Calculated properties

F diffusion along the coincidence interface of Cu(111) with bcc Ta(110), matched at 14:10 surface cells, rotated by 10.2°, Ta strained by 3.1% and -2.7% / RPBE (remark: the same calculation in r2SCAN missed its lab check; an idealized interface) / total activation energy for diffusion along [-101]: 1.09 eV / total activation energy for diffusion along [1-21]: 1.09 eV / minimum activation energy over directions, referenced to bulk diffusion: 0.05 eV / difference between grain-boundary and bulk activation energies plus segregation energy (lowest-barrier direction): -1.43 eV
the gas-phase protolysis Co(CH2CHCH2)(CO)3 + HN(CH3)2 → Co(N(CH3)2)(CO)3 + CH3CHCH2 / PBE0-D3(BJ)//ωB97X-D3(BJ) (remark: the same calculation in ωB97M-V missed its lab check on transition metals' reaction enthalpies; a ground state's spin is unsure) / molar reaction enthalpy ΔrH at T = 298 K: 55.4 kJ/mol